Computed values

crystalline Hf3WC4 on an Al2O3 substrate, interfacial oxygen 4.5 nm⁻²; DFT-r2SCAN (remark: a learned potential made the glass; this method failed its lab check); gate electrode EWF: 3.850 eV
largely disordered BaY on a HfO2 substrate, interfacial oxygen 7 nm⁻²; DFT-r2SCAN (remark: a learned potential made the glass; this method failed its lab check); gate electrode EWF: 3.326 eV
crystalline Ta3TiN4 on amorphous Al2O3; DFT-r2SCAN (remark: a learned potential made the glass; this method failed its lab check); gate electrode EWF: 5.228 eV
crystalline HfC on an Al2O3 substrate, interfacial oxygen 2 nm⁻²; DFT-r2SCAN (remark: a learned potential made the glass; this method failed its lab check); gate electrode EWF: 5.694 eV